First-principles data

compound & functional & density [g/cm³] & states at Fermi level [per eV per atom] \\
\hline
full-Heusler Mn$_{2}$TiSi & r2SCAN meta-GGA & 6.47 & 0.64 \\